Simulation summary

crystal	space group	method	remark	hole mass (harmonic mean over directions) [m_e]
Lu3InGaN5	Imm2	DFT-r2SCAN	doubtful	0.467